Calculated properties

DD-r2SCAN predicts that Cd on the Hf site in monoclinic HfO₂ (M_tot = 1 μ_B at q = -1, M_tot = 0 μ_B at q = -2) (remark: one charge is never the lowest (negative U); such values missed their lab check) has a PL FWHM (0 K, electron capture, initial charge -1) of 0.56 eV.